Computed values

Q: What does GGA-PBEsol give for tetragonal manganese(II) sulfide (MnS) (P4_2/mnm) (same cell size and shape as CdS)?
A: The elastic modulus C44 is 16.54 GPa, the largest local magnetic moment (spin contribution) is 4.416 μB, the νH is 0.271, the isotropic aggregate VP is 4.435 km s⁻¹, the isotropic aggregate VS is 2.487 km s⁻¹ and the elastic Debye temperature θD is 277.6 K.
In the lab, unstrained MnS (NaCl type, Fm-3m) shows a Debye temperature of 419 K (from elastic constants). In the lab, unstrained MnS (α, Fm-3m) shows an ordered moment of 5 μB (for Mn, low temperature, neutron diffraction).